DFT results

Task: estimate the HSE06 result for Ta₈Cr in I4/mmm.
Answer: density of states within about 0.4 eV of the Fermi level 1.012 states/eV per atom

Q: What does vdW-DF3-opt2 give for NbPd₁₄Zn in P4/mmm?
A: The density of states within about 0.4 eV of the Fermi level is 1.028 states/eV per atom.

Task: estimate the r2SCAN+rVV10 result for a neutral Co vacancy (next to 4 Co and 8 Ni) in Co2Ni3Cu2 in I4mm (35-atom cell).
Answer: density of states within about 0.4 eV of the Fermi level 0.813 states/eV per atom, spin polarisation near the Fermi level -63.79 %, net spin moment of the cell 26.82 μB and largest spin moment on one atom 2.050 μB

Q: What does PBEsol give for a neutral Al vacancy (VAl) (14-fold site) in Pd₂CuAl₃ in P3̄m1 (periodic cell with 36 atoms)?
A: The density of states within about 0.4 eV of the Fermi level is 0.254 states/eV per atom.

Task: estimate the r2SCAN result for BaRh₂Si₂ in P2₁/c.
Answer: density of states within about 0.4 eV of the Fermi level 0.310 states/eV per atom

Q: What does HSE06 give for a neutral Cs vacancy in Cs2KCdF6 in C2/m (30-atom cell) (remark: doubtful: a missing or small moment may come from starting with too little spin, or none)?
A: The density of states within about 0.4 eV of the Fermi level is 0.556 states/eV per atom.

Task: estimate the PBEsol result for CrTi₂NbN₄ in P2/m.
Answer: density of states within about 0.4 eV of the Fermi level 0.581 states/eV per atom, spin polarisation near the Fermi level 13.28 % and largest spin moment on one atom 1.669 μB

Task: estimate the LDA result for a S-on-Te substitution (STe) in Sc₆CrTe₂ in P6̄2m (1 out of 6).
Answer: density of states within about 0.4 eV of the Fermi level 0.840 states/eV per atom

Task: estimate the r2SCAN+D3(BJ)+SOC result for ordered Hf₁.₅Zr₁.₅PAs in Cm.
Answer: density of states within about 0.4 eV of the Fermi level 0.504 states/eV per atom

Task: estimate the BEEF-vdW result for Sr₂AuAl in R3m.
Answer: density of states within about 0.4 eV of the Fermi level 0.850 states/eV per atom

Q: What does HSE06 give for a neutral Sn interstitial (Snᵢ) in Fe₃Sn₄ in C2/m (periodic cell with 28 atoms)?
A: The density of states within about 0.4 eV of the Fermi level is 0.265 states/eV per atom, the spin polarisation near the Fermi level is -7.25 %, the net spin moment of the cell is 0.439 μB and the largest spin moment on one atom is 2.767 μB.

Task: estimate the HISS result for a Fe-on-Ir substitution (FeIr) in La₂IrPd in Fm3̄m (1 out of 8) (remark: doubtful: the run may have ended in a false, metastable or unconverged electronic or spin state).
Answer: density of states within about 0.4 eV of the Fermi level 0.494 states/eV per atom, spin polarisation near the Fermi level -9.27 %, net spin moment of the cell 1.059 μB and largest spin moment on one atom 2.609 μB

Q: What does optPBE-vdW give for Pb substituting for Al (13-fold site) in Ti6Pt7Al16 in Fm-3m (1 in 16)?
A: The density of states within about 0.4 eV of the Fermi level is 0.400 states/eV per atom.

Q: What does SCAN give for a Zr-on-Ti substitution (ZrTi) in TiTaN in P3m1 (dopant: Zr, 25%)?
A: The density of states within about 0.4 eV of the Fermi level is 0.306 states/eV per atom.

Q: What does r2SCAN give for a neutral Ti-on-Pt antisite (TiPt) (site 2 of 2) in TiPt₃Se₈ in P3̄m1 (periodic cell with 36 atoms)?
A: The density of states within about 0.4 eV of the Fermi level is 0.285 states/eV per atom.

Task: estimate the rev-vdW-DF2 result for HfSnS2Te2 in Cm.
Answer: density of states within about 0.4 eV of the Fermi level 0.331 states/eV per atom